Calculated properties

transition-state theory on optB88-vdW//r2SCAN+rVV10 run on hydroxylated monoclinic HfO2(-111), with 2.3 terminal OH and 2.3 bridging OH per nm², reaction Hf(NMe2)4 → Hf(NMe2)3* + NMe2* (Hf(NMe2)4 = tetrakis(dimethylamido)hafnium) at a full inhibitor layer of aniline (bound by aniline + OH* → C6H6N* + H2O; 4.6 per nm²), less one molecule per cell,, 1.31 nm² cell, gas at 10 Pa (remark: not checked against measurements; from a constrained structure, not a true saddle; the final products' energy is unknown; with estimated vibrations) finished: log10(r_net / s⁻¹) per site at 150 °C, competing reactions neglected = -50.1, log10(r_net / s⁻¹) per site at 250 °C, competing reactions neglected = -42.2, log10(r_net / s⁻¹) per site at 350 °C, competing reactions neglected = -36.8